{"compound": "C-type Y₂O₃", "system": "defect pair of a substitutional N impurity at the O site and a substitutional Ca impurity at the Y site (NO–CaY), charge +2, spin 1, on the Y site with 6 O at a mean 2.28 Å, about C1 symmetry, nucleus: Y with 6 O at 2.13 to 2.62 Å, 3.37 Å from the atom with the most spin", "method": "r²SCAN on HSE06 geometries", "remark": "the isotropic part lacks core polarization", "⁸⁹Y isotropic hyperfine coupling constant [MHz]": -3.10, "Y-89 axial HFCC b (A∥ = a_iso + 2b) [MHz]": -0.63}